Calculated properties

LiFeCr4O8 (F-43m)
functional: r²SCAN+U
electron density-of-states effective mass: 9.5 m₀
CB effective density of states at room temperature: 7.3e+20 per cm³
energy separation to the next conduction band of the same spin: 0.00 eV
energy separation to the opposite-spin conduction band minimum: 1.44 eV
effective hole mass: 3.9 m₀
hole density-of-states effective mass: 4.3 m₀

C22H26CdN4O6 (C2)
functional: r²SCAN+rVV10
electron effective mass m*: 2.50 m₀